* amorphous WO3 with 4.1 OH per nm² (a model of tungsten's native oxide), carrying the product of O-H* + Ru(EtCp)2 → O-Ru(EtCp)* + EtCpH, H2 adsorbed, 1.46 nm² periodic slab, gas held at 10 Pa: transition-state theory on rev-vdW-DF2//r2SCAN+rVV10 (remark: not checked against measurements; one patch of a glass that a learned potential made) lg θ_eq for molecular adsorption at 250 °C, with no reactions considered -7.8
* one He atom on free-standing monolayer h-BN with a four-atom hole (one N and its three neighbours) whose 6 rim atoms each carry one H: transition-state theory on r2SCAN+rVV10 (remark: not checked against measurements; rough, by a factor of ten or more; no tunnelling) log10(k/s⁻¹) for crossing the permeation barrier, per pore, from the gas at 1 bar and 25 °C 2.9, log10(A/s⁻¹) for barrier crossing through the sheet, per pore, from the gas at 1 bar and 25 °C 6.7, log10(k/s⁻¹) for crossing the permeation barrier, per pore, from the gas at 1 bar and 400 °C 5.3, log10(A/s⁻¹) for barrier crossing through the sheet, per pore, from the gas at 1 bar and 400 °C 7.0
* O vacancy in amorphous In–Ga–Zn–O with a cation ratio In:Ga:Zn of 2:1:1, averaged over samples: HSE06 (relaxed in HSE06) + transition-state theory with r2SCAN prefactors (remark: a learned potential made the glass; not checked against measurements) log10(D [cm²/s]) (q = +2, T = 100 °C) -18.8, log10(D [cm²/s]) (q = +2, T = 200 °C) -15.2, log10(D [cm²/s]) (q = +2, T = 300 °C) -12.8, log10(D [cm²/s]) (q = +2, T = 400 °C) -11.2
* amorphous-phase InGaZnO4, O atom (bonded to 1 In, 1 Ga and 1 Zn; 3.21 Å from the defect) at interstitial H (charge -1; as a hydroxyl; nearest metals Zn at 2.4 Å, Ga at 2.4 Å, Zn at 2.5 Å, In at 2.7 Å and In at 2.8 Å): DFT-r2SCAN (remark: not checked against measurements; a learned potential made the glass; metals trap two of the electrons, and in HSE06 such forms are almost never as stable as charge +1; without the cell's charged background, about 0.2 eV higher per unit of positive charge; with the core hole its sign may differ) initial-state O 1s core-level binding energy shift relative to the O average in the defect-free film 0.46 eV, change in the atom's initial-state O 1s binding energy on introducing the defect 0.39 eV
* silicon (100) surface, 2×1 dimer reconstruction, with one chlorine atom on each dimer atom, reaction Cl* + GeH4 → H* + GeH3Cl, 1.18 nm² periodic slab, gas held at 10 Pa: transition-state theory on rev-vdW-DF2//r2SCAN+rVV10 (remark: this method missed its lab check on sticking probabilities) Arrhenius activation energy of the surface reaction starting from the adsorbed state at 250 °C 1.51 eV, log10 k_fwd (k_fwd in s⁻¹, adsorbed reactant) at 250 °C -3.6, log10 k_r (reverse reaction, k_r in s⁻¹) at 250 °C 2.4, log10 of the reactive uptake coefficient at 250 °C -16.6
* HfO2(-111) (monoclinic, hydroxylated, 2.3 terminal OH nm⁻² + 2.3 bridging OH nm⁻²), C atom (bonded to 3 H and N; one of 3 alike) of intact adsorbed NMe3, adsorption density 0.76 nm⁻²: r2SCAN ΔSCF on r2SCAN+rVV10 geometries (remark: not checked against measurements) core-level C 1s binding-energy shift (relative to C bonded to 3 H and N in gaseous NMe3) -0.76 eV, initial-state part of the C 1s shift (relative to C bonded to 3 H and N in gaseous NMe3) 0.55 eV, final-state (screening) part of the C 1s shift (relative to C bonded to 3 H and N in gaseous NMe3) -1.31 eV
* aqueous reaction Si(NH2)3-NH2 + HF + HCl (Si–N cleavage, silicon nitride cluster model), explicit solvation by 3 extra waters, 1 molar etchant in preassociated form, associative channel: ωB97M-V/SMD//B3LYP-D4 (remark: this method missed its lab check) ΔG of the reactant complex vs. separated reactants (25 °C) -44.7 kJ/mol, relative Gibbs energy of TS1 (Si-F formation, 25 °C, separated reactants taken as zero) -28.8 kJ/mol, ΔG(INT1, adduct) at 25 °C relative to separated reactants -128.7 kJ/mol, ΔG of the second intermediate vs. separated reactants (adduct, 25 °C) -128.2 kJ/mol, Gibbs energy at 25 °C of the second transition state, where the silicon–nitrogen bond breaks, referenced to infinitely separated reactants -87.5 kJ/mol, ΔG of the product complex vs. separated reactants (25 °C) -161.4 kJ/mol
* oxygen vacancy in amorphous indium–gallium oxide (In:Ga atomic ratio 1:5), averaged over samples: DD-PBE0 + transition-state theory with r2SCAN prefactors (remark: a learned potential made the glass; not checked against measurements) lg(D / cm² s⁻¹) at 100 °C, Fermi level at E_C, with trapping at charge 0 -36.6, lg(D / cm² s⁻¹) at 200 °C, Fermi level at E_C, with trapping at charge 0 -29.0, lg(D / cm² s⁻¹) at 300 °C, Fermi level at E_C, with trapping at charge 0 -24.1, lg(D / cm² s⁻¹) at 400 °C, Fermi level at E_C, with trapping at charge 0 -20.6
* gas-phase ion-pair formation e⁻ + Nb(NtBu)(NEt2)2 → Nb(NEt2)2⁺ (rearranged) + NtBu⁻ + e⁻: ωB97M-V//ωB97X-D3(BJ) (remark: not checked against measurements) E_th (thermochemical, 0 K) 10.54 eV
* the reaction BH3* + Br* → BH2* + HBr* on Mo(110) precovered with 6.2 Br per nm², 1.12 nm² cell: r2SCAN+rVV10//rev-vdW-DF2 (remark: the same calculation in rev-vdW-DF2 missed its lab check on clean surfaces' barriers; the barrier may be too high, as the path starts above the reactants' lowest state) activation barrier from reactants adsorbed at infinite separation 2.83 eV, reverse activation barrier from the separately adsorbed products 0.77 eV
* gaseous GaCl3(NMe3), name: trichloro(trimethylamine)gallium: PBE0-D3(BJ)//ωB97X-D3(BJ) (remark: not checked against measurements) IP_vert 10.30 eV, adiabatic ionisation energy (cation relaxes to weakly associated fragments) 8.88 eV, adiabatic electron affinity EA_ad 0.54 eV, vertical detachment energy of the anion 2.12 eV
* substitutional defect Os_W in an unsupported 2H-WS2 sheet one monolayer thick: r2SCAN+rVV10 + SOC (remark: such values missed their lab check) double donor level (+2/+1) above E_v -0.33 eV, double donor level (+2/+1) below E_c 2.04 eV, (+2/+1) charge transition level relative to the vacuum level -6.06 eV, donor level (+1/0) above E_v 0.54 eV, donor level (+1/0) below E_c 1.17 eV, (+1/0) charge transition level relative to the vacuum level -5.18 eV
* Be + Zn system (two neutral atoms in free space), lowest electronic state found, relative to the separated-atom limit: scalar-relativistic r2SCAN (remark: not checked against measurements) interaction potential at an internuclear distance of 0.35 Å 681.8 eV, interaction potential at an internuclear distance of 0.4 Å 491.6 eV, interaction potential at an internuclear distance of 0.45 Å 364.1 eV, interaction potential at an internuclear distance of 0.5 Å 272.8 eV, interaction potential at an internuclear distance of 0.6 Å 154.9 eV, interaction potential at an internuclear distance of 0.7 Å 90.28 eV
* SiO2 (silicon dioxide) (space group P3121, No. 152), α-quartz phase, strained along the (11-20) normal, zero transverse strain: DFT-r2SCAN volumetric strain at a tensile strain of 30% 30.0 %, volumetric strain at a tensile strain of 30.8% 30.8 %, volumetric strain at a tensile strain of 31.5% 31.5 %, volumetric strain at a tensile strain of 32.2% 32.3 %, volumetric strain at a tensile strain of 33% 33.0 %, volumetric strain at a tensile strain of 33.8% 33.8 %
* chlorine substituting for oxygen in amorphous gallium zinc oxide with Ga:Zn = 1:5, on the site of a host O formerly bound to Zn (1.96 Å), Zn (2.00 Å), Zn (2.02 Å) and Zn (2.03 Å): DFT-r2SCAN (remark: a learned potential made the glass; not checked against measurements; one site in one model) O vacancy filling energy relative to ½Cl2 (q = 0 empty, q = +1 filled, E_F at the CBM, negative if exothermic) -2.61 eV, O vacancy filling energy relative to ½Cl2 (q = +2 empty, q = +1 filled, E_F at the CBM, negative if exothermic) -3.31 eV
* the gas-phase reaction TiEt(OMe)3 → TiH(OMe)3 + C2H4: CCSD(T)//PBE0-D3(BJ) (remark: not checked against measurements) ΔH(298 K) of reaction 123.1 kJ/mol
* a-In-Zn-O (cation ratio In:Zn = 1:5), Zn atom (bonded to 4 O; 3.66 Å from the defect) at interstitial H (charge -1; as a hydroxyl; nearest metals Zn at 2.3 Å, Zn at 2.4 Å, Zn at 2.4 Å, Zn at 2.5 Å and In at 2.8 Å): DFT-r2SCAN (remark: not checked against measurements; a learned potential made the glass; it may ionize in a larger cell; metals trap two of the electrons, and in HSE06 such forms are almost never as stable as charge +1; without the cell's charged background, about 0.2 eV higher per unit of positive charge; with the core hole its sign may differ) initial-state Zn 1s core-level binding energy shift relative to the Zn average in the defect-free film -0.27 eV, change in the atom's initial-state Zn 1s binding energy on introducing the defect -0.51 eV
* clean (100) surface of TiN, inhibitor layer of chlorotrimethylsilane (bound by SiMe3Cl → SiC3H9* + Cl*), 1.78 nm² supercell, coverage of 0.6 molecules/nm²: r2SCAN+rVV10 (remark: its electronic state is in doubt) mean Si-Ti bond length to the surface 2.63 angstrom, Bader charge of the largest adsorbed moiety of a molecule, averaged over the molecules -0.41 e, change in the cell's dipole moment from the uninhibited surface (positive if its positive end points outward) -0.88 e Å
* interstitial O in amorphous In-Ga-Zn-O with an In:Ga:Zn atomic ratio of 3:2:1, at a site where it rests at charge 0 as a peroxide ion, with O bonded to In at 2.15 Å, Zn at 2.17 Å, In at 2.55 Å, and O bonded to Ga at 1.88 Å, Zn at 2.19 Å: DFT-r2SCAN (remark: a learned potential made the glass; not checked against measurements, and a related check on crystals missed; a single hole may be bound too weakly; one site in one model) defect correlation energy U_eff -0.34 eV
* amorphous In-Ga-Zn oxide (In:Ga:Zn = 1:3:2), O atom (bonded to 1 In and 2 Ga; 3.94 Å from the defect) at an O vacancy (charge 0; the missing O was bonded to 1 Ga and 3 Zn; nearest metals Zn at 1.4 Å, Ga at 1.6 Å, Zn at 2.0 Å, Zn at 2.0 Å and Ga at 3.1 Å): LAK on r2SCAN geometries (remark: such values missed their lab check; a learned potential made the glass) ¹⁷O quadrupole coupling C_Q (eQV_zz/h) 5.16 MHz
* vapor-phase abstraction reaction of SiH4 with bromine atoms producing SiH3 and HBr: PBE0-D3(BJ)//ωB97X-D3(BJ) molar reaction enthalpy Δ_rH at T = 298 K 8.6 kJ/mol
* Langmuir–Hinshelwood step N2H4* + O* → NH2NH* + OH* on the (0001) surface of Ru precovered with 9.8 O per nm², surface cell area 1.02 nm²: r2SCAN+rVV10//rev-vdW-DF2 (remark: the same calculation in rev-vdW-DF2 missed its lab check on clean surfaces' barriers; the layer rearranges into a higher form than its reference, and a lower one may exist) activation barrier from reactants adsorbed at infinite separation 0.71 eV, reverse activation barrier from the separately adsorbed products 0.96 eV, change in apparent activation energy relative to the clean surface, both measured from the gas phase 0.74 eV
* the reaction SiCl3N(C(CH3)(NCH(CH3)2))(CH(CH3)2)* → SiCl2N(C(CH3)(NCH(CH3)2))(CH(CH3)2)* + Cl* on Si-terminated NiSi2(111): rev-vdW-DF2 (remark: this method missed its lab check; a lower, chelated state may have been missed; the saddle is mainly another motion than the bond's breaking) activation energy from the adsorbed reactant 0.67 eV
* hydrogenated amorphous silicon nitride (SiN:H) with 20% H (modelled as Si44N62H26), reaction Si-H + HBr → Si-Br + H2 of one molecule with one Si-H bond, at one 1.48 Å bond picked as typical, with the attacked Si bonded to 1 H and 3 N, and the leaving H to 1 Si: r2SCAN on r2SCAN+rVV10 geometries (remark: the same calculation in r2SCAN+rVV10 missed its lab check on reaction energies; the glass is a bond-switching model) E(reacted glass) + E(gas-phase by-product) − E(pristine glass) − E(gas-phase reactant) 0.20 eV
* dissociative ionization of gaseous CCl2BrI into CCl2Br + I⁺ + 2 e⁻ by electron impact: B2GP-PLYP-D3(BJ)//ωB97X-D3(BJ) (remark: this method's mean absolute error is over its lab check's limit) E_th (thermochemical, 0 K) 11.90 eV
* gaseous TaF5(C2H4), name: (ethylene)pentafluorotantalum: binary-encounter-Bethe (BEB) theory on Hartree-Fock orbitals with an ωB97M-V threshold (remark: not checked against measurements; Hartree-Fock's electronic state may differ from DFT's) total electron ionization cross section at 12 eV 0.00739 Å², total electron ionization cross section at 15 eV 0.273 Å², total electron ionization cross section at 20 eV 1.39 Å², total electron ionization cross section at 30 eV 5.22 Å², total electron ionization cross section at 50 eV 9.40 Å², total electron ionization cross section at 70 eV 11.2 Å²
* protolysis of C6H5O2⁻ in water (C6H5O2⁻ ⇌ C6H4O2²⁻ + H⁺), ligand, in any protonation state: catecholate: PBE0-D3(BJ)/SMD//B3LYP-D4 with no outer waters and a literature proton hydration energy (remark: the same calculation in ωB97M-V/SMD missed its lab check; the method's mean absolute error on like measurements is 3.8 log units) acidity constant pK_a at 25 °C 23.9
* ThSi2-type yttrium disilicide (space group I41/amd, No. 141), DFT-r2SCAN optimised crystal structure: r2SCAN + SOC areal ballistic conductance for transport normal to the (001) plane 0.651 ×10¹⁵ S/m², areal ballistic conductance for transport normal to the (100) plane 0.542 ×10¹⁵ S/m², areal ballistic conductance for transport normal to the (110) plane 0.571 ×10¹⁵ S/m², areal ballistic conductance for transport normal to the (101) plane 0.556 ×10¹⁵ S/m², areal ballistic conductance for transport normal to the (111) plane 0.579 ×10¹⁵ S/m²
* rutile SnO2 (space group P42/mnm), As on Sn's site, charge +1: DFT-HSE06 on-site force constant of As along the softest direction 24.3 eV/Å², on-site force constant of As along the intermediate principal axis 26.7 eV/Å², on-site IFC of As (stiffest axis) 35.5 eV/Å²
* gaseous InMe2(SiCl3), name: dimethyl(trichlorosilyl)indium: ωB97M-V//ωB97X-D3(BJ) In 5p component of the MO hosting the attached electron after geometry relaxation of the anion 50 %, In 5s component of the MO hosting the attached electron after geometry relaxation of the anion 19 %, C 2p component of the MO hosting the attached electron after geometry relaxation of the anion 8 %, share of the attached electron's orbital in the relaxed anion not accounted for by the isolated atoms' occupied shells 8 %, r.m.s. radius of the attached electron's orbital in the geometry-optimised anion 2.2 angstrom
* the gas-phase dissociation SiHFI⁻ → SiFI⁻ + H: ωB97M-V//ωB97X-D3(BJ) (remark: not checked against measurements) dissociation energy at 0 K 3.20 eV
* gas-phase dissociative ionization e⁻ + (SiMe2OMe)2O → CH3OSi(CH3)OSi(CH3)2OCH3⁺ (rearranged) + CH3 + 2 e⁻, parent molecule: 1,3-dimethoxytetramethyldisiloxane: PBE0-D3(BJ)//ωB97X-D3(BJ) (remark: not checked against measurements) E_th (thermochemical, 0 K) 8.70 eV